Within r2SCAN, SrFe4Al8 (space group I4/mmm) is found to have a maximum on-site magnetic moment of 2.24 μB, a μ_0M_s of 0.48 T, a spin polarization ratio at the Fermi energy (absolute value) of 45 % and a min(E_non-FM) − E_FM of 14.3 meV per magnetic atom.